ordered SrTe$_{0.25}$Se$_{0.75}$ (space group Pmmm) by r²SCAN → lowest optical phonon frequency at Γ (imaginary shown as negative) 60.19 1/cm, average high-frequency dielectric constant 4.869, mean long-wavelength refractive index 2.207
ordered K$_{0.5}$Li$_{0.5}$CuBr$_2$ (space group I222) by LDA → orientationally averaged effective hole mass (harmonic average) 1.071 m0
LaIn2NC2 (space group P-3m1) by r²SCAN → lowest optical phonon frequency at Γ (imaginary shown as negative) -201.4 1/cm
zinc-blende AlN, +1.5% biaxial strain in the (001) plane by HSE06 → theoretical band gap 4.45 eV [expt.: unstrained AlN (zinc blende, F-43m): band gap 5.34 eV (indirect)]
ordered CaHg$_{0.5}$Zn$_{1.5}$O$_3$ (space group P3m1) by MACE-MPA-0 (machine-learned potential) → lowest optical phonon frequency at Γ (imaginary shown as negative) 20.57 1/cm
KAsF$_6$ (space group R$\bar{3}$) by MS-B86bl → formation energy -2.29 eV atom⁻¹
ordered Na$_{0.5}$Rb$_{0.5}$BiSe$_2$ (space group C2) by r²SCAN → formation energy -0.80 eV atom⁻¹
GaZnBa (space group C2/m) by PET-OMat-S (machine-learned potential) → average volume per atom 26.9 Å³ per atom